First-principles data

Within r2SCAN+rVV10, KYbBr3 (space group Cm) is found to have an E_f of -2.0 eV/atom.
Sr3TiVO7 (space group I4mm) was studied in r2SCAN+U, where its me* equals 1.80 mₑ.